Computed values

formula, symmetry, theory, remark, ΔH_f [eV per atom]
Co5Fe3, Cmmm, MACE-MPA-0 (machine-learned potential), -, -0.02
ReFe, C2/m, RPA@r²SCAN, doubtful: it includes the strain energy of another functional's geometry, 0.11